rev-vdW-DF2 predicts that a bilayer of α-In2Se3-type In2S3 (fourfold side down) sliding from AbBcA BcCaB to AbBcA CaAbC stacking (atomic planes listed from the bottom, A/B/C for anions and a/b/c for cations) (remark: not checked against measurements; rough, as the gap is nearly or fully closed; a layer's own planes slip at some shifts, so it may keep its form only by symmetry) has a peak interlayer shear stress (out of AbBcA BcCaB stacking) of 398 MPa. transition-state theory on r2SCAN+rVV10 predicts that the reaction Si-O + CH3OH → Si-OCH3 + H-O of one molecule with one Si-O bond in B/P co-doped amorphous silica (3 B and 2 P per 14 Si, Si₂₈B₆P₄O₇₅ supercell) (for a single site chosen for its low-energy transition state, bond length 1.66 Å, the Si under attack bound to 4 O and the departing O to 1 P and 1 Si at 123° to that bond) (remark: not checked against measurements; the glass is a bond-switching model; other bonds change too; rough, as the saddle's unstable mode wasn't resolved; a higher saddle may lie on the way; no tunnelling or back reaction) has a log10 prefactor (s⁻¹, incl. ZPE term, 25 °C) of 12.3, a log10 of the rate constant in s⁻¹ from the pre-reaction complex at 400 °C of 7.3, a log10 prefactor (s⁻¹, incl. ZPE term, 400 °C) of 12.1, a log10 of the rate constant in s⁻¹ from the pre-reaction complex at 900 °C of 9.3 and a log10 prefactor (s⁻¹, incl. ZPE term, 900 °C) of 12.1.